{"compound": "GaAl4P5", "space_group": "Imm2", "system": "P = 1 GPa", "method": "PBEsol", "unit cell dimension a [Å]": 3.852, "cell length b [Å]": 19.25, "unit cell dimension c [Å]": 5.440, "density [g/cc]": 2.737, "mean nearest-neighbour distance [Å]": 2.356, "minimum first-shell distance around Ga [Å]": 2.352}